Computed values

Q: What does PBE+D3(BJ) give for Ge5SiN8 (space group I-4, no. 82)?
A: The mean electron effective mass is 0.25 electron masses.